First-principles data

compound	symmetry	system	method	result
monoclinic SnPtO4	P2/m	neutral vacancy on the oxygen sublattice (next to 2 Pt and 1 Sn), calculated in a cell of 24 atoms	GGA-PBEsol	calculated max. energy gap near E_F 0.342 eV; calculated energy separation between the highest filled and lowest empty states 0.342 eV
TaWMo2	P4/mmm	(110) surface, 6.7 Å film	EAM (force field)	specific surface energy 2.26 J/m²